Computed values

MACE-MPA-0 (machine-learned potential) gives monoclinic TaSbO$_5$ (Pm, no. 6) (remark: doubtful) a wavenumber of the lowest-lying optical phonon at the Brillouin zone centre (negative if imaginary) of 26.72 cm⁻¹.
LDA gives rhombohedral ordered Ge$_{0.9}$Si$_{0.1}$ (R3m, no. 160) a wavenumber of the lowest-lying optical phonon at the Brillouin zone centre (negative if imaginary) of 48.50 cm⁻¹.
r2SCAN gives tetragonal ThBi$_2$ (P4/nmm, no. 129) (under 1 GPa) a wavenumber of the lowest-lying optical phonon at the Brillouin zone centre (negative if imaginary) of 41.60 cm⁻¹.
SevenNet-l3i5 (machine-learned potential) gives orthorhombic Ba$_3$Nb$_2$SnO$_9$ (Cmmm, no. 65) a wavenumber of the lowest-lying optical phonon at the Brillouin zone centre (negative if imaginary) of 72.22 cm⁻¹.
SevenNet-0 (machine-learned potential) predicts that cubic K$_2$VNbO$_6$ (Fm$\bar{3}$m, no. 225) has a wavenumber of the lowest-lying optical phonon at the Brillouin zone centre (negative if imaginary) of -310.0 cm⁻¹.
PBEsol predicts that orthorhombic ZrS$_2$ (Pca2$_1$, no. 29) (-1.5% [100] uniaxial strain) has a wavenumber of the lowest-lying optical phonon at the Brillouin zone centre (negative if imaginary) of 87.75 cm⁻¹.
PBEsol predicts that Mg2AsI (R3m) (-3% biaxial strain in the (0001) plane) has a wavenumber of the lowest-lying optical phonon at the Brillouin zone centre (negative if imaginary) of 33.79 cm⁻¹.
PBEsol gives orthorhombic TaW (Cmmm, no. 65) a wavenumber of the lowest-lying optical phonon at the Brillouin zone centre (negative if imaginary) of 140.2 cm⁻¹.
PBE gives rock-salt ZrN (biaxial ε$_∥$ = +3%, (001) plane) a wavenumber of the lowest-lying optical phonon at the Brillouin zone centre (negative if imaginary) of 398.4 cm⁻¹.
PBE predicts that AgInPCl (P3m1) (+4.5% biaxial strain in the (10-10) plane) has a wavenumber of the lowest-lying optical phonon at the Brillouin zone centre (negative if imaginary) of 37.72 cm⁻¹.
PET-MAD-S 1.6 (machine-learned potential) gives cubic AgCu$_2$Sb (F$\bar{4}$3m, no. 216) (under 4 GPa) a wavenumber of the lowest-lying optical phonon at the Brillouin zone centre (negative if imaginary) of 63.91 cm⁻¹.
PBEsol gives rhombohedral YAlN$_2$ (R$\bar{3}$m, no. 166) a wavenumber of the lowest-lying optical phonon at the Brillouin zone centre (negative if imaginary) of 168.1 cm⁻¹, an ε$_∞$ (isotropic average) of 8.210, a mean long-wavelength refractive index of 2.865 and a birefringence Δn (n$_e$ − n$_o$) of 0.057.
PET-MAD-S 1.6 (machine-learned potential) predicts that monoclinic Ti$_2$NbMoC$_4$ (P2/m, no. 10) has a wavenumber of the lowest-lying optical phonon at the Brillouin zone centre (negative if imaginary) of 63.31 cm⁻¹.
PBE+D3(BJ) gives hexagonal ordered W$_{0.75}$Mo$_{0.25}$S$_2$ (P$\bar{6}$m2, no. 187) (uniaxial strain ∥ [1$\bar{1}$00]: +1%, transverse dimensions constant) a wavenumber of the lowest-lying optical phonon at the Brillouin zone centre (negative if imaginary) of 19.81 cm⁻¹.
r2SCAN gives hcp Mg (P6$_3$/mmc, no. 194) (biaxial ε$_∥$ = -1.5%, (10$\bar{1}$0) plane) a wavenumber of the lowest-lying optical phonon at the Brillouin zone centre (negative if imaginary) of 139.9 cm⁻¹.
PBEsol predicts that wurtzite AlAs (P6$_3$mc, no. 186) (-1.2% [11$\bar{2}$0] uniaxial strain) has a wavenumber of the lowest-lying optical phonon at the Brillouin zone centre (negative if imaginary) of 66.29 cm⁻¹ and an ε$_∞$ (isotropic average) of 9.513. As measured, unstrained AlAs (F-43m) has an electronic permittivity of 8.16 (300 K).
SevenNet-0 (machine-learned potential) predicts that rhombohedral MgInAlO$_4$ (R3m, no. 160) (+2% [1$\bar{1}$00] uniaxial strain) has a wavenumber of the lowest-lying optical phonon at the Brillouin zone centre (negative if imaginary) of 111.4 cm⁻¹.
MACE-MPA-0 (machine-learned potential) gives AlB2-type VB$_2$ (biaxial ε$_∥$ = -1%, (0001) plane) a wavenumber of the lowest-lying optical phonon at the Brillouin zone centre (negative if imaginary) of 446.3 cm⁻¹.
SevenNet-0 (machine-learned potential) gives trigonal Cu$_2$PtNi (P3m1, no. 156) a wavenumber of the lowest-lying optical phonon at the Brillouin zone centre (negative if imaginary) of 58.00 cm⁻¹.
SevenNet-l3i5 (machine-learned potential) predicts that HfGe2SiO8 (Pmmm) has a wavenumber of the lowest-lying optical phonon at the Brillouin zone centre (negative if imaginary) of 83.12 cm⁻¹.
PBE gives orthorhombic ordered SrZr$_{0.5}$Ti$_{0.5}$O$_3$ (Pmm2, no. 25) a wavenumber of the lowest-lying optical phonon at the Brillouin zone centre (negative if imaginary) of -164.7 cm⁻¹, an ε$_∞$ (isotropic average) of 4.939 and a mean long-wavelength refractive index of 2.222.
Stillinger-Weber (force field) gives rhombohedral ordered CdSe$_{0.5}$Te$_{0.5}$ (R3m, no. 160) a wavenumber of the lowest-lying optical phonon at the Brillouin zone centre (negative if imaginary) of 62.63 cm⁻¹.
r2SCAN gives cubic antiperovskite Ca$_3$NBi a wavenumber of the lowest-lying optical phonon at the Brillouin zone centre (negative if imaginary) of 101.3 cm⁻¹.
SevenNet-0 (machine-learned potential) gives orthorhombic Pb$_3$Hg$_3$STe$_5$ (Pmmm, no. 47) a wavenumber of the lowest-lying optical phonon at the Brillouin zone centre (negative if imaginary) of -122.4 cm⁻¹.
SevenNet-0 (machine-learned potential) predicts that monoclinic Sr$_2$ZrPbO$_6$ (C2/m, no. 12) has a wavenumber of the lowest-lying optical phonon at the Brillouin zone centre (negative if imaginary) of 47.37 cm⁻¹.
PBE predicts that NiAs-type TiS ((0001)-plane biaxial strain: +2.25%, cell clamped out of plane) has a wavenumber of the lowest-lying optical phonon at the Brillouin zone centre (negative if imaginary) of 224.7 cm⁻¹.
SevenNet-0 (machine-learned potential) predicts that tetragonal LuYSc$_2$O$_6$ (P4/mmm, no. 123) has a wavenumber of the lowest-lying optical phonon at the Brillouin zone centre (negative if imaginary) of -340.6 cm⁻¹.
r2SCAN gives rhombohedral GeTe (biaxial ε$_∥$ = -2.4%, (10$\bar{1}$0) plane) a wavenumber of the lowest-lying optical phonon at the Brillouin zone centre (negative if imaginary) of 79.05 cm⁻¹.
PBEsol+D3(BJ) gives GaP (P63mc) (on the lattice of GaAs) a wavenumber of the lowest-lying optical phonon at the Brillouin zone centre (negative if imaginary) of 81.56 cm⁻¹.
LDA gives a sheet of H2FeO2 (+1% biaxial strain in its plane) a wavenumber of the lowest-lying optical phonon at the Brillouin zone centre (negative if imaginary) of 249.7 cm⁻¹.
PBEsol predicts that ThPt2Si2 (P4/nmm) (-3% biaxial strain in the (001) plane, other dimensions held) has a wavenumber of the lowest-lying optical phonon at the Brillouin zone centre (negative if imaginary) of 84.45 cm⁻¹.
revPBE predicts that a sheet of ordered AlSe$_{0.5}$S$_{0.5}$ (both in-plane lattice constants changed by +3%) has a wavenumber of the lowest-lying optical phonon at the Brillouin zone centre (negative if imaginary) of 73.97 cm⁻¹.